First-principles data

crystal; system; theory; remark; Bader charge of O (ground state) [e]; Bader charge of O (with the core hole, counting its charge) [e]; adsorbate's gain of Bader electrons with the core hole (which overstates the charge transfer)
Si(111), with one H on each top Si atom; "O atom (in C5H9O2; bonded to H and C; donating an H bond to O) of reacted acetylacetone (enol) (turned into C5H9O2 (with H from the slab, on Si)), coverage 0.87 per nm²"; r²SCAN on r²SCAN+rVV10 geometries; other products may be lower; -1.23; -0.75; 0.11